Calculated properties

[PBEsol ΔSCF on HSE06 geometries] interface model of monoclinic HfO₂(001) on a-SiO₂, Hf atom (bonded to 5 O at 1.98 to 2.26 Å and 1 Hf at 3.23 Å; 1.8 Å from the defect's centre; 1.6 Å into the monoclinic HfO2 from the interface) at an O vacancy (charge 0; 0.8 Å into the monoclinic HfO2 from the interface) in a stack (remark: atoms' shifts narrowly missed their lab check; one small model of the interface; the frozen core made Hf's shifts 21% too large in test molecules): ΔEB(Hf 4f) relative to the same atom in the defect-free system = 0.01 eV, Hf 4f initial-state shift referenced to the same atom without the defect = 0.32 eV, core-hole screening contribution to the Hf 4f shift with respect to the same atom in the absence of the defect = -0.31 eV